Computed values

1. diffusion of the pair of substitutional Ge and a vacancy on Ni sites along the Σ3 (111)[1-10] symmetric tilt grain boundary in CsCl-type NiAl: RPBE (remark: not checked against measurements) E_seg relative to the same defect in bulk NiAl (negative = bound) -1.26 eV